[r²SCAN+rVV10] GaLa₃Se₂ in Immm: elastic tensor component C11 = 103 GPa, elastic tensor component C12 = 18.4 GPa, elastic tensor component C13 = 69.5 GPa, elastic tensor component C22 = 159 GPa, elastic tensor component C23 = 18.7 GPa, elastic tensor component C33 = 110 GPa
[r²SCAN+rVV10] F₂O₃Os in P2₁/c: elastic tensor component C46 = 3.2 GPa
[r2SCAN meta-GGA] Er₃S₆Sm in P2₁/m: elastic tensor component C11 = 134 GPa, elastic tensor component C12 = 38.9 GPa, elastic tensor component C13 = 59.6 GPa, elastic tensor component C22 = 141 GPa, elastic tensor component C23 = 52.8 GPa, elastic tensor component C33 = 146 GPa
[r2SCAN meta-GGA] Au₆Ba₁₂Rh in R-3: elastic tensor component C15 = 2.1 GPa
[r2SCAN meta-GGA] Y2Ge2O7 in P43212: elastic tensor component C11 = 264 GPa, elastic tensor component C12 = 92.6 GPa, elastic tensor component C13 = 83.8 GPa, elastic tensor component C33 = 279 GPa, elastic tensor component C44 = 42.4 GPa, elastic tensor component C66 = 55.5 GPa
[r2SCAN meta-GGA] LaPtSn2 in P21/m: elastic tensor component C11 = 113 GPa, elastic tensor component C12 = 52.1 GPa, elastic tensor component C13 = 71.2 GPa, elastic tensor component C22 = 134 GPa, elastic tensor component C23 = 82.0 GPa, elastic tensor component C33 = 144 GPa
[r2SCAN meta-GGA] N₈Nb₃Sc₃Ti in R-3m: elastic tensor component C11 = 495 GPa, elastic tensor component C12 = 123 GPa, elastic tensor component C13 = 134 GPa, elastic tensor component C33 = 439 GPa, elastic tensor component C44 = 174 GPa, elastic tensor component C14 = -23.8 GPa
[r2SCAN meta-GGA] Al₃Mg₃PtSi₂ in P-62m: elastic tensor component C11 = 165 GPa, elastic tensor component C12 = 54.9 GPa, elastic tensor component C13 = 63.4 GPa, elastic tensor component C33 = 154 GPa, elastic tensor component C44 = 51.9 GPa
[r2SCAN meta-GGA] SmCoGa2 in Cmmm: elastic tensor component C44 = 43.3 GPa, elastic tensor component C55 = 42.6 GPa, elastic tensor component C66 = 59.2 GPa
[r2SCAN meta-GGA] LaMn₄Si₄Y in P4/mmm: elastic tensor component C11 = 178 GPa, elastic tensor component C12 = 38.1 GPa, elastic tensor component C13 = 49.5 GPa, elastic tensor component C33 = 169 GPa, elastic tensor component C44 = 75.8 GPa, elastic tensor component C66 = 64.2 GPa
[r2SCAN meta-GGA] Ti6Co5Pt in Immm: elastic tensor component C11 = 281 GPa, elastic tensor component C12 = 122 GPa, elastic tensor component C13 = 105 GPa, elastic tensor component C22 = 268 GPa, elastic tensor component C23 = 120 GPa, elastic tensor component C33 = 280 GPa
[r2SCAN meta-GGA] IrPdSn₂ in Pmc2₁: elastic tensor component C44 = 79.2 GPa, elastic tensor component C55 = 91.3 GPa, elastic tensor component C66 = 38.9 GPa
[r²SCAN+rVV10] C₆H₇N₃OS in P-1: elastic tensor component C24 = 6.2 GPa, elastic tensor component C25 = -0.9 GPa, elastic tensor component C26 = 19.4 GPa, elastic tensor component C34 = 5.6 GPa, elastic tensor component C35 = -5.4 GPa, elastic tensor component C36 = -0.6 GPa
[r2SCAN meta-GGA] Ni3Pt2 in R-3m: elastic tensor component C11 = 396 GPa, elastic tensor component C12 = 161 GPa, elastic tensor component C13 = 131 GPa, elastic tensor component C33 = 372 GPa, elastic tensor component C44 = 91.2 GPa, elastic tensor component C14 = -29.3 GPa
[r²SCAN+rVV10] AuBa₂P in R3m: elastic tensor component C11 = 47.3 GPa, elastic tensor component C12 = 22.3 GPa, elastic tensor component C13 = 19.2 GPa, elastic tensor component C33 = 47.9 GPa, elastic tensor component C44 = 16.9 GPa, elastic tensor component C14 = -3.2 GPa
[r2SCAN meta-GGA] NSn₂Sr₆ in Fm-3m: elastic tensor component C11 = 64.8 GPa, elastic tensor component C12 = 14.4 GPa, elastic tensor component C44 = 28.6 GPa
[r2SCAN meta-GGA] CoNi₃Si₄ in Pm: elastic tensor component C11 = 321 GPa, elastic tensor component C12 = 190 GPa, elastic tensor component C13 = 96.6 GPa, elastic tensor component C22 = 223 GPa, elastic tensor component C23 = 156 GPa, elastic tensor component C33 = 287 GPa
[r²SCAN+rVV10] AgAsSe3F6 in C2/m (remark: elastically unstable): elastic tensor component C46 = 3.2 GPa
[r²SCAN+U] MgMnO₁₂P₃Ti in Cc: elastic tensor component C11 = 188 GPa, elastic tensor component C12 = 85.7 GPa, elastic tensor component C13 = 97.2 GPa, elastic tensor component C22 = 243 GPa, elastic tensor component C23 = 107 GPa, elastic tensor component C33 = 210 GPa
[r2SCAN meta-GGA] CuIn₂O₆Sb in R3: elastic tensor component C11 = 258 GPa, elastic tensor component C12 = 147 GPa, elastic tensor component C13 = 77.5 GPa, elastic tensor component C33 = 140 GPa, elastic tensor component C44 = 37.6 GPa, elastic tensor component C14 = -1.1 GPa
[r²SCAN+rVV10] La4PtPTe2 in P2/m: elastic tensor component C11 = 87.5 GPa, elastic tensor component C12 = 48.5 GPa, elastic tensor component C13 = 45.8 GPa, elastic tensor component C22 = 105 GPa, elastic tensor component C23 = 51.0 GPa, elastic tensor component C33 = 95.6 GPa
[r2SCAN meta-GGA] Na2Pd(SeO4)2 in P-1: elastic tensor component C44 = 12.6 GPa, elastic tensor component C55 = 12.1 GPa, elastic tensor component C66 = 16.5 GPa, elastic tensor component C14 = -6.5 GPa, elastic tensor component C15 = 9.0 GPa, elastic tensor component C16 = -4.3 GPa
[r2SCAN meta-GGA] Ba3Pd4P4 in C2/m: elastic tensor component C46 = -0.9 GPa
[r2SCAN meta-GGA] Fe₂NbPd₉ in P4/mmm: elastic tensor component C11 = 264 GPa, elastic tensor component C12 = 156 GPa, elastic tensor component C13 = 158 GPa, elastic tensor component C33 = 255 GPa, elastic tensor component C44 = 108 GPa, elastic tensor component C66 = 110 GPa